Simulation summary

Crystal & Symmetry & Functional & Result \\
\hline
Hf6FeSi2 & P-62m & r²SCAN & formation energy -0.46 eV/atom \\
Mn4(P4O13)(PO4)(P2O7) & P-1 & r²SCAN+U & electron density of states mass 3.4 m_e; effective density of conduction states at 300 K 1.6e+20 per cm³; distance to the next conduction band of its spin 0.05 eV; distance to the conduction bottom of the other spin 1.28 eV; hole mass 4.1 m_e; hole density of states mass 2.9 m_e \\
C8H18Cu2I2N2 & P2_1/c & r²SCAN+rVV10 & hole mass (normal to the ab plane) 5.5 m_e; hole mass (along b) 11 m_e \\
La3Au5 & Fdd2 & r²SCAN & nearest neighbours (Au–Au) 2.78 Å; nearest neighbours (La–Au) 3.12 Å \\
CoPdPt4 & P4/mmm & r²SCAN & bulk modulus 242 GPa \\
Hf2TiNi2Pt2As4 & Pm & r²SCAN & volume 16.5 Å³/atom \\
CaCuTeO5 & C2/c & r²SCAN & energy above hull 54 meV/atom; cohesive energy 4.42 eV/atom; density 5.17 g/cm³; formation energy with spin-orbit coupling -1.602 eV/atom \\
TlSnAsF6 & P3 & r²SCAN+rVV10 shifted to the HSE06 gap & refractive index at long wavelengths 1.75; electronic permittivity 3.07; refractive index at 589 nm 1.79; birefringence at long wavelengths 0.070; birefringence at 589 nm 0.077; Abbe number 28 \\
BaMgZnSn2 & I-4m2 & r²SCAN & states at the Fermi level 0.18 per eV per atom \\
V & Pm-3n & r²SCAN & states at the Fermi level per eV per atom of its element (V 3d) 0.68 \\
YPd4Ga2Al & R-3m & r²SCAN & field gradient Vzz (Y) -2.33 ×10²¹ V/m²; field gradient's asymmetry (Y) 0.00; field gradient Vzz (Ga) 6.60 ×10²¹ V/m²; field gradient's asymmetry (Ga) 0.00; quadrupole coupling size (Ga) 27.3 MHz; highest NQR line (Ga) 13.6 MHz \\
La4GeSe2S & Imma & r²SCAN+rVV10 & interband ε2 (3 eV) 5.3; interband ε2 (5 eV) 6.7 \\